First-principles data

Within r2SCAN with a full core hole, an O atom (neighbours Ga at 1.87 Å (which has 5 O), Zn at 1.93 Å (4 O), Zn at 2.00 Å (3 O); 3.2 Å from the defect) at an O vacancy (charge 0; the missing O was bonded to 1 Ga and 3 Zn; nearest metals Zn at 1.6 Å, Zn at 1.6 Å, Zn at 1.9 Å, Ga at 2.2 Å and Ga at 3.2 Å) in amorphous Ga-Zn oxide (Ga:Zn = 1:1) (remark: such values missed their lab check; a learned potential made the glass) is found to have an O K-edge NEXAFS onset shift referenced to the same atom without the defect of -0.45 eV and an O K-edge XAS centroid shift vs. the same atom in the defect-free structure of 0.14 eV. Within r2SCAN with a full core hole, an O atom (neighbours Zn at 1.92 Å (which has 4 O), Zn at 1.97 Å (4 O), Zn at 1.99 Å (4 O), In at 2.22 Å (6 O); 3.55 Å from the defect) at an O vacancy (charge 0; the missing O was bonded to 4 Zn; nearest metals Zn at 1.6 Å, Zn at 1.7 Å, Zn at 1.8 Å, Zn at 2.4 Å and Zn at 3.4 Å) in amorphous In-Zn oxide (In:Zn = 1:2) (remark: such values missed their lab check; a learned potential made the glass) is found to have an O K-edge NEXAFS onset shift referenced to the same atom without the defect of 0.01 eV and an O K-edge XAS centroid shift vs. the same atom in the defect-free structure of 0.07 eV. Within r2SCAN with a full core hole, an O atom (neighbours Zn at 2.01 Å (which has 5 O), In at 2.11 Å (5 O), In at 2.12 Å (5 O), Ga at 2.15 Å (5 O); 2.77 Å from the defect) at an O vacancy (charge +2; the missing O was bonded to 2 In and 1 Ga; nearest metals In at 2.3 Å, In at 2.3 Å, Ga at 2.4 Å, Zn at 2.6 Å and Zn at 3.4 Å) in amorphous indium gallium zinc oxide with an atomic ratio of In:Ga:Zn = 4:2:3 (remark: such values missed their lab check; a learned potential made the glass) is found to have an O K-edge NEXAFS onset shift referenced to the same atom without the defect of 0.09 eV and an O K-edge XAS centroid shift vs. the same atom in the defect-free structure of 0.14 eV. Within r2SCAN with half a core hole, an O atom (neighbours Zn at 1.97 Å (which has 4 O), Zn at 1.98 Å (4 O), Zn at 1.99 Å (4 O), In at 2.10 Å (5 O); 3.58 Å from the defect) at an O vacancy (charge +2; the missing O was bonded to 1 In and 2 Zn; nearest metals In at 2.1 Å, Zn at 2.3 Å, Zn at 2.4 Å, Zn at 3.1 Å and Zn at 3.1 Å) in amorphous In-Zn oxide (In:Zn = 1:5) (remark: such values missed their lab check; a learned potential made the glass) is found to have an O K-edge NEXAFS onset shift referenced to the same atom without the defect of -0.20 eV and an O K-edge XAS centroid shift vs. the same atom in the defect-free structure of 0.01 eV. An O atom (neighbours Ga at 1.82 Å (which has 4 O), Ga at 1.88 Å (4 O), In at 2.28 Å (6 O); 2.59 Å from the defect) at an O vacancy (charge 0; the missing O was bonded to 2 In and 1 Ga; nearest metals In at 1.7 Å, In at 2.1 Å, Ga at 2.4 Å, Ga at 3.1 Å and Ga at 3.4 Å) in amorphous InGaZnO₄ cooled from the melt at 270 K/ps was studied in r2SCAN with half a core hole (remark: such values missed their lab check; a learned potential made the glass; the structure isn't a minimum in HSE06), where its O K-edge NEXAFS onset shift referenced to the same atom without the defect equals -0.12 eV and its O K-edge XAS centroid shift vs. the same atom in the defect-free structure equals -0.25 eV. Within r2SCAN with a full core hole, an O atom (of a hydroxyl; neighbours In at 2.23 Å (which has 6 O), In at 2.26 Å (5 O); H at 0.971 Å; 0.97 Å from the defect) at interstitial H (charge +1; as a hydroxyl; nearest metals In at 2.6 Å, In at 2.6 Å, In at 2.8 Å, Ga at 2.8 Å and Ga at 3.0 Å) in a-In-Ga-O (cation ratio In:Ga = 2:1) (remark: such values missed their lab check; a learned potential made the glass) is found to have an O K-edge NEXAFS onset shift referenced to the same atom without the defect of 1.99 eV and an O K-edge XAS centroid shift vs. the same atom in the defect-free structure of 0.56 eV. Within LAK with a full core hole on r2SCAN geometries, an O atom (neighbours Ga at 1.91 Å (which has 3 O), Zn at 2.00 Å (4 O), Zn at 2.00 Å (4 O), Zn at 2.17 Å (4 O); 2.48 Å from the defect) at an O vacancy (charge 0; the missing O was bonded to 1 Ga and 3 Zn; nearest metals Ga at 1.4 Å, Zn at 1.7 Å, Zn at 2.0 Å, Zn at 2.3 Å and Zn at 3.4 Å) in a-Ga-Zn-O (cation ratio Ga:Zn = 1:5) (remark: such values missed their lab check; a learned potential made the glass) is found to have an O K-edge NEXAFS onset shift referenced to the same atom without the defect of -0.32 eV and an O K-edge XAS centroid shift vs. the same atom in the defect-free structure of -0.28 eV. An O atom (neighbours In at 2.09 Å (which has 5 O), In at 2.15 Å (6 O), In at 2.18 Å (5 O), In at 2.31 Å (6 O); 2.48 Å from the defect) at an O vacancy (charge +2; the missing O was bonded to 4 In; nearest metals In at 2.1 Å, In at 2.3 Å, In at 2.5 Å, In at 2.6 Å and In at 3.3 Å) in a-In-Zn-O (cation ratio In:Zn = 2:1) was studied in r2SCAN with half a core hole (remark: such values missed their lab check; a learned potential made the glass), where its O K-edge NEXAFS onset shift referenced to the same atom without the defect equals -0.36 eV and its O K-edge XAS centroid shift vs. the same atom in the defect-free structure equals -0.21 eV. Within r2SCAN with a full core hole, an O atom (of a hydroxyl; neighbours Ga at 1.86 Å (which has 4 O), Ga at 1.95 Å (5 O); H at 1.009 Å; 1.01 Å from the defect) at interstitial H (charge +1; as a hydroxyl; nearest metals Ga at 2.4 Å, Ga at 2.4 Å, Ga at 2.6 Å, Ga at 2.7 Å and Ga at 3.4 Å) in amorphous Ga₂O₃ (remark: such values missed their lab check; a learned potential made the glass) is found to have an O K-edge NEXAFS onset shift referenced to the same atom without the defect of 2.71 eV and an O K-edge XAS centroid shift vs. the same atom in the defect-free structure of 1.26 eV. An O atom (neighbours Zn at 2.00 Å (which has 4 O), In at 2.03 Å (5 O), In at 2.23 Å (6 O), In at 2.39 Å (6 O); 2.11 Å from the defect) at an O vacancy (charge +2; the missing O was bonded to 4 In; nearest metals In at 1.8 Å, In at 2.4 Å, In at 2.9 Å, In at 3.0 Å and Zn at 3.2 Å) in amorphous In-Zn oxide (In:Zn = 5:1) was studied in r2SCAN with a full core hole (remark: such values missed their lab check; a learned potential made the glass), where its O K-edge NEXAFS onset shift referenced to the same atom without the defect equals -0.35 eV and its O K-edge XAS centroid shift vs. the same atom in the defect-free structure equals -0.32 eV. Within r2SCAN with half a core hole, an O atom (neighbours In at 2.08 Å (which has 4 O), In at 2.26 Å (4 O), In at 2.26 Å (6 O); 2.29 Å from the defect) at an O vacancy (charge 0; the missing O was bonded to 4 In; nearest metals In at 1.8 Å, In at 1.9 Å, In at 2.3 Å, In at 2.8 Å and Zn at 3.8 Å) in amorphous indium gallium zinc oxide with an atomic ratio of In:Ga:Zn = 3:1:1 (remark: such values missed their lab check; a learned potential made the glass; the structure isn't a minimum in HSE06; includes a lasting rearrangement of the glass) is found to have an O K-edge NEXAFS onset shift referenced to the same atom without the defect of -0.90 eV and an O K-edge XAS centroid shift vs. the same atom in the defect-free structure of -0.62 eV. Within r2SCAN with a full core hole, a hydroxyl's O at interstitial H (charge +1) in amorphous indium gallium zinc oxide with an atomic ratio of In:Ga:Zn = 4:1:1 (remark: such values missed their lab check; a learned potential made the glass; some sites aren't minima in HSE06; some sites include a lasting rearrangement of the glass) is found to have a highest value over 30 sites of the oxygen K-edge X-ray absorption onset shift, referenced to the same atom without the defect of 2.31 eV, a site-to-site variation in the shift of the oxygen K-edge onset (1σ, 30 sites) of 0.34 eV, an edge-onset shift of the O K-edge X-ray absorption, same atom with versus without the defect, mean over 4 sites bonded to 2 In of 1.94 eV, an average defect-induced shift in the oxygen K-edge absorption onset over the 4 sites with 2 In and 1 Ga bonded neighbours, each referenced to the same atom without the defect of 1.94 eV, an average defect-induced shift in the oxygen K-edge absorption onset over the 6 sites with 2 In and 1 Zn bonded neighbours, each referenced to the same atom without the defect of 1.81 eV and an edge-onset shift of the O K-edge X-ray absorption, same atom with versus without the defect, mean over 11 sites bonded to 3 In of 1.91 eV. An O atom (neighbours Ga at 1.85 Å (which has 3 O), Zn at 1.93 Å (5 O), In at 2.07 Å (5 O); 2.33 Å from the defect) at an O vacancy (charge 0; the missing O was bonded to 1 In and 2 Ga; nearest metals Ga at 1.1 Å, Ga at 1.7 Å, In at 2.6 Å, In at 3.0 Å and Zn at 3.3 Å) in amorphous In-Ga-Zn oxide (In:Ga:Zn = 2:1:1) was studied in r2SCAN with half a core hole (remark: such values missed their lab check; a learned potential made the glass), where its O K-edge NEXAFS onset shift referenced to the same atom without the defect equals -1.24 eV and its O K-edge XAS centroid shift vs. the same atom in the defect-free structure equals 0.30 eV. An O atom (neighbours Ga at 1.83 Å (which has 4 O), Ga at 1.89 Å (4 O), Ga at 2.14 Å (5 O); 1.45 Å from the defect) at an O vacancy (charge +2; the missing O was bonded to 1 In and 2 Ga; nearest metals Ga at 1.7 Å, Ga at 2.3 Å, In at 2.5 Å, Ga at 3.0 Å and Ga at 3.2 Å) in amorphous In-Ga oxide (In:Ga = 1:5) was studied in LAK with a full core hole on r2SCAN geometries (remark: such values missed their lab check; a learned potential made the glass), where its O K-edge NEXAFS onset shift referenced to the same atom without the defect equals -0.51 eV and its O K-edge XAS centroid shift vs. the same atom in the defect-free structure equals -0.42 eV. Within LAK with a full core hole on r2SCAN geometries, an O atom (of a hydroxyl; neighbours Zn at 1.97 Å (which has 4 O), Zn at 2.01 Å (5 O), Zn at 2.05 Å (4 O); H at 0.980 Å; 0.98 Å from the defect) at interstitial H (charge +1; as a hydroxyl; nearest metals Zn at 2.3 Å, Zn at 2.4 Å, Ga at 2.5 Å, Zn at 2.5 Å and Zn at 2.6 Å) in a-Ga-Zn-O (cation ratio Ga:Zn = 1:2) (remark: such values missed their lab check; a learned potential made the glass) is found to have an O K-edge NEXAFS onset shift referenced to the same atom without the defect of 2.67 eV and an O K-edge XAS centroid shift vs. the same atom in the defect-free structure of 1.06 eV. Within r2SCAN with half a core hole, an O atom (neighbours Zn at 1.90 Å (which has 3 O), Zn at 2.01 Å (4 O), Zn at 2.02 Å (4 O), Zn at 2.04 Å (4 O); 2.41 Å from the defect) at an O vacancy (charge +2; the missing O was bonded to 4 Zn; nearest metals Zn at 1.9 Å, Zn at 2.1 Å, Zn at 2.4 Å, Zn at 2.9 Å and Zn at 2.9 Å) in a-In-Zn-O (cation ratio In:Zn = 1:3) (remark: such values missed their lab check; a learned potential made the glass) is found to have an O K-edge NEXAFS onset shift referenced to the same atom without the defect of 0.07 eV and an O K-edge XAS centroid shift vs. the same atom in the defect-free structure of -0.07 eV. Within LAK with a full core hole on r2SCAN geometries, an O atom (of a hydroxyl; neighbours Ga at 1.95 Å (which has 4 O), In at 2.20 Å (5 O), In at 2.35 Å (6 O); H at 0.990 Å; 0.99 Å from the defect) at interstitial H (charge +1; as a hydroxyl; nearest metals Ga at 2.4 Å, In at 2.5 Å, In at 2.8 Å, In at 2.9 Å and In at 3.0 Å) in amorphous In-Ga-Zn oxide (In:Ga:Zn = 3:2:1) (remark: such values missed their lab check; a learned potential made the glass) is found to have an O K-edge NEXAFS onset shift referenced to the same atom without the defect of 2.11 eV and an O K-edge XAS centroid shift vs. the same atom in the defect-free structure of 1.06 eV. Within r2SCAN with a full core hole, an O atom (neighbours Ga at 1.84 Å (which has 4 O), Zn at 1.84 Å (3 O), Ga at 1.87 Å (4 O); 3.2 Å from the defect) at an O vacancy (charge +2; the missing O was bonded to 2 Ga and 1 Zn; nearest metals Ga at 1.8 Å, Zn at 1.9 Å, Ga at 2.7 Å, In at 3.1 Å and Zn at 3.1 Å) in amorphous indium gallium zinc oxide with an atomic ratio of In:Ga:Zn = 1:3:6 (remark: such values missed their lab check; a learned potential made the glass) is found to have an O K-edge NEXAFS onset shift referenced to the same atom without the defect of -0.05 eV and an O K-edge XAS centroid shift vs. the same atom in the defect-free structure of 0.16 eV. An O atom (neighbours Zn at 1.96 Å (which has 4 O), Zn at 2.02 Å (4 O), Zn at 2.08 Å (3 O), In at 2.26 Å (6 O); 2.35 Å from the defect) at an O vacancy (charge 0; the missing O was bonded to 4 Zn; nearest metals Zn at 1.6 Å, Zn at 1.6 Å, Zn at 1.7 Å, Zn at 2.1 Å and Ga at 3.5 Å) in amorphous indium gallium zinc oxide with an atomic ratio of In:Ga:Zn = 5:1:6 was studied in LAK with a full core hole on r2SCAN geometries (remark: such values missed their lab check; a learned potential made the glass), where its O K-edge NEXAFS onset shift referenced to the same atom without the defect equals -0.04 eV and its O K-edge XAS centroid shift vs. the same atom in the defect-free structure equals 0.02 eV. Within r2SCAN with a full core hole, an O atom (neighbours Ga at 1.89 Å (which has 4 O), Ga at 1.94 Å (5 O), Ga at 1.95 Å (4 O); 3.29 Å from the defect) at an O vacancy (charge +2; the missing O was bonded to 1 In and 2 Ga; nearest metals Ga at 2.1 Å, Ga at 2.3 Å, In at 3.2 Å, In at 3.4 Å and Ga at 3.5 Å) in amorphous indium gallium zinc oxide with an atomic ratio of In:Ga:Zn = 1:2:1 (remark: such values missed their lab check; a learned potential made the glass; the structure isn't a minimum in HSE06; includes a lasting rearrangement of the glass) is found to have an O K-edge NEXAFS onset shift referenced to the same atom without the defect of 0.28 eV and an O K-edge XAS centroid shift vs. the same atom in the defect-free structure of 0.09 eV. An O atom (neighbours Ga at 1.86 Å (which has 4 O), Ga at 1.90 Å (5 O), In at 2.07 Å (5 O); 3.8 Å from the defect) at an O vacancy (charge 0; the missing O was bonded to 1 In and 2 Ga; nearest metals Ga at 1.7 Å, In at 1.8 Å, Ga at 2.4 Å, Ga at 3.4 Å and Ga at 3.4 Å) in a-In-Ga-O (cation ratio In:Ga = 1:2) was studied in r2SCAN with half a core hole (remark: such values missed their lab check; a learned potential made the glass; it may ionize in a larger cell), where its O K-edge NEXAFS onset shift referenced to the same atom without the defect equals 0.26 eV and its O K-edge XAS centroid shift vs. the same atom in the defect-free structure equals -0.15 eV. Within r2SCAN with half a core hole, an O atom (neighbours Ga at 1.89 Å (which has 4 O), Ga at 1.91 Å (4 O), Ga at 1.96 Å (5 O); 2.47 Å from the defect) at an O vacancy (charge +2; the missing O was bonded to 3 Ga; nearest metals Ga at 2.2 Å, Ga at 2.2 Å, Ga at 2.8 Å, Ga at 3.3 Å and Zn at 3.4 Å) in a-Ga-Zn-O (cation ratio Ga:Zn = 2:1) (remark: such values missed their lab check; a learned potential made the glass; includes a lasting rearrangement of the glass) is found to have an O K-edge NEXAFS onset shift referenced to the same atom without the defect of -0.20 eV and an O K-edge XAS centroid shift vs. the same atom in the defect-free structure of -0.19 eV. An O atom (neighbours In at 2.07 Å (which has 5 O), In at 2.21 Å (6 O), In at 2.26 Å (6 O), In at 2.51 Å (5 O); 2.67 Å from the defect) at an O vacancy (charge 0; the missing O was bonded to 4 In; nearest metals In at 1.4 Å, In at 2.0 Å, In at 2.4 Å, In at 2.5 Å and Zn at 3.3 Å) in a-In-Zn-O (cation ratio In:Zn = 1:1) was studied in r2SCAN with a full core hole (remark: such values missed their lab check; a learned potential made the glass), where its O K-edge NEXAFS onset shift referenced to the same atom without the defect equals -0.39 eV and its O K-edge XAS centroid shift vs. the same atom in the defect-free structure equals -0.02 eV. Within r2SCAN with half a core hole, an O atom (neighbours Ga at 1.77 Å (which has 4 O), Zn at 1.89 Å (3 O), Zn at 1.97 Å (4 O); 2.94 Å from the defect) at an O vacancy (charge +2; the missing O was bonded to 3 Ga; nearest metals Ga at 2.3 Å, Ga at 2.3 Å, Ga at 2.9 Å, Zn at 3.0 Å and Ga at 3.0 Å) in amorphous indium gallium zinc oxide with an atomic ratio of In:Ga:Zn = 1:4:1 (remark: such values missed their lab check; a learned potential made the glass; includes a lasting rearrangement of the glass) is found to have an O K-edge NEXAFS onset shift referenced to the same atom without the defect of -0.23 eV and an O K-edge XAS centroid shift vs. the same atom in the defect-free structure of 0.23 eV. Within LAK with a full core hole on r2SCAN geometries, an O atom (of a hydroxyl; neighbours Ga at 1.89 Å (which has 4 O), In at 2.16 Å (5 O), In at 2.61 Å (6 O); H at 1.040 Å; 1.04 Å from the defect) at interstitial H (charge +1; as a hydroxyl; nearest metals Ga at 2.4 Å, Ga at 2.7 Å, In at 2.8 Å, In at 2.8 Å and In at 2.8 Å) in amorphous In-Ga oxide (In:Ga = 1:1) (remark: such values missed their lab check; a learned potential made the glass) is found to have an O K-edge NEXAFS onset shift referenced to the same atom without the defect of 1.76 eV and an O K-edge XAS centroid shift vs. the same atom in the defect-free structure of 1.27 eV. Within LAK with a full core hole on r2SCAN geometries, an O atom (of a hydroxyl; neighbours In at 2.14 Å (which has 5 O), In at 2.37 Å (6 O), In at 2.43 Å (5 O); H at 0.986 Å; 0.99 Å from the defect) at interstitial H (charge +1; as a hydroxyl; nearest metals In at 2.5 Å, In at 2.6 Å, In at 2.8 Å, In at 2.9 Å and Ga at 3.1 Å) in amorphous indium gallium zinc oxide with an atomic ratio of In:Ga:Zn = 2:3:1 (remark: such values missed their lab check; a learned potential made the glass) is found to have an O K-edge NEXAFS onset shift referenced to the same atom without the defect of 2.21 eV and an O K-edge XAS centroid shift vs. the same atom in the defect-free structure of 1.08 eV. Within LAK with a full core hole on r2SCAN geometries, an O atom (neighbours Ga at 1.92 Å (which has 4 O), Zn at 1.96 Å (4 O), Zn at 2.03 Å (3 O), Zn at 2.15 Å (5 O); 2.89 Å from the defect) at an O vacancy (charge 0; the missing O was bonded to 1 Ga and 2 Zn; nearest metals Ga at 1.5 Å, Zn at 1.7 Å, Zn at 2.2 Å, Zn at 3.1 Å and Zn at 3.2 Å) in amorphous In-Ga-Zn oxide (In:Ga:Zn = 1:1:4) (remark: such values missed their lab check; a learned potential made the glass) is found to have an O K-edge NEXAFS onset shift referenced to the same atom without the defect of -0.38 eV and an O K-edge XAS centroid shift vs. the same atom in the defect-free structure of 0.14 eV. Within r2SCAN with half a core hole, an O atom (of a hydroxyl; neighbours Zn at 1.96 Å (which has 4 O), Zn at 2.00 Å (5 O), In at 2.29 Å (6 O); H at 1.020 Å; 1.02 Å from the defect) at interstitial H (charge +1; as a hydroxyl; nearest metals Zn at 2.4 Å, Zn at 2.4 Å, Zn at 2.5 Å, In at 2.7 Å and Zn at 2.8 Å) in amorphous indium gallium zinc oxide with an atomic ratio of In:Ga:Zn = 1:1:2 (remark: such values missed their lab check; a learned potential made the glass; includes a lasting rearrangement of the glass) is found to have an O K-edge NEXAFS onset shift referenced to the same atom without the defect of 1.43 eV and an O K-edge XAS centroid shift vs. the same atom in the defect-free structure of 1.48 eV. An O atom (of a hydroxyl; neighbours Ga at 1.84 Å (which has 4 O), Zn at 2.08 Å (4 O); H at 0.981 Å; 0.98 Å from the defect) at interstitial H (charge +1; as a hydroxyl; nearest metals Ga at 2.4 Å, Zn at 2.5 Å, Ga at 3.0 Å, Ga at 3.1 Å and Ga at 3.2 Å) in a-Ga-Zn-O (cation ratio Ga:Zn = 5:1) was studied in r2SCAN with a full core hole (remark: such values missed their lab check; a learned potential made the glass), where its O K-edge NEXAFS onset shift referenced to the same atom without the defect equals 1.68 eV and its O K-edge XAS centroid shift vs. the same atom in the defect-free structure equals 0.64 eV. Within r2SCAN with a full core hole, an O atom (of a hydroxyl; neighbours Ga at 1.88 Å (which has 4 O), Ga at 1.96 Å (4 O); H at 0.991 Å; 0.99 Å from the defect) at interstitial H (charge +1; as a hydroxyl; nearest metals Ga at 2.4 Å, Ga at 2.4 Å, In at 2.9 Å, In at 3.1 Å and Ga at 3.1 Å) in amorphous indium gallium zinc oxide with an atomic ratio of In:Ga:Zn = 2:2:1 (remark: such values missed their lab check; a learned potential made the glass) is found to have an O K-edge NEXAFS onset shift referenced to the same atom without the defect of 2.11 eV and an O K-edge XAS centroid shift vs. the same atom in the defect-free structure of 0.92 eV. Within r2SCAN with a full core hole, an O atom (of a hydroxyl; neighbours Ga at 1.98 Å (which has 4 O), In at 2.24 Å (5 O), In at 2.31 Å (6 O); H at 1.031 Å; 1.03 Å from the defect) at interstitial H (charge +1; as a hydroxyl; nearest metals In at 2.6 Å, In at 2.7 Å, Ga at 2.7 Å, In at 2.8 Å and In at 3.0 Å) in amorphous In-Ga-Zn oxide (In:Ga:Zn = 2:1:2) (remark: such values missed their lab check; a learned potential made the glass) is found to have an O K-edge NEXAFS onset shift referenced to the same atom without the defect of 1.42 eV and an O K-edge XAS centroid shift vs. the same atom in the defect-free structure of 1.12 eV.